Simulation summary

Formula; Symmetry; System; Method; Remark; Result
(0001)-oriented β-Si3N4 with 6.0 NH2 and 6.0 NH surface species per nm²; -; "band of the scissor of NH2 bonded to Si (6 modes per cell) at the reacting site after the step N-MoF5* + NH3 → N-MoF4(NH2)* + HF (earlier: MoF6 binds at N-H and loses F as HF; one surface proton had also moved), computational cell 1.5 nm² in area"; PBEsol; "such values missed their lab check in r2SCAN+rVV10; the product may have lower forms"; harmonic vibrational frequency (intensity-weighted average) 1499 cm⁻¹
c-Si; -; C_i-Al_Si associate, charge -1, Cs symmetry, local vibrational mode: the 2nd highest of 3; RPBE at r2SCAN's lattice; -; ω_harm (64-site cell, 1 k-point) 739 cm⁻¹
alpha-quartz SiO2; -; Cu_i-C_Si associate, charge +1, C2 symmetry, local vibrational mode: the highest of 4; PBEsol at r2SCAN's lattice; "its lab check passed, but had no case like this; the structure may be metastable in r2SCAN; may lie within the host's longitudinal optical band"; harmonic vibrational frequency 1216 cm⁻¹
4H-SiC; P63mc; B on C's site next to interstitial O, 4H polytype, charge +1, Cs symmetry, local vibrational mode: the 3rd highest of 4, mainly a stretch of Si-O, in a phonon gap; HSE06 at r2SCAN's lattice; its lab check passed, but had no case like this; harmonic vibrational frequency 683 cm⁻¹
HfZrO4; Pc; interstitial H next to interstitial O, polar orthorhombic phase, Hf and Zr in alternate (001) planes, charge -1, at a 3-fold site of O, C1 symmetry, local vibrational mode: the highest of 3 found about its light atoms, mainly a stretch of O-H; HSE06 at r2SCAN's lattice; "further local modes may be missing; rough, as the stretch pulls hard on its neighbours"; harmonic vibrational frequency 3400 cm⁻¹
hydroxyl-terminated monoclinic HfO2(-111) with 2.3 terminal and 2.3 bridged OH per nm²; -; "band of the bend of OH bonded to two Hf (the 2nd highest in wavenumber of 5 such; 2 modes per cell) at the reacting site after the step O-H* + HfI4 → O-HfI3* + HI, computational cell 1.3 nm² in area"; r2SCAN+rVV10; "such values missed their lab check in r2SCAN+rVV10; the product may have lower forms"; "harmonic vibrational frequency (intensity-weighted average) 978 cm⁻¹; ν̃_harm with H replaced by ²H 716 cm⁻¹"